Calculated properties

According to r2SCAN with spin-orbit coupling, Rb4La4Ta6ReSbO28 (P1) has a VB-edge spin splitting Δv from r2SCAN of 0.000 meV, a r²SCAN linear spin-splitting constant α_VBM of 0.06 eV Å, a Rashba contribution to the spin texture at the valence band edge (r2SCAN) of 45 %, a r2SCAN share of the spin texture along one axis near the VBM of 95 % and an overall single-axis fraction of the VBM spin texture (r2SCAN) of 95 %.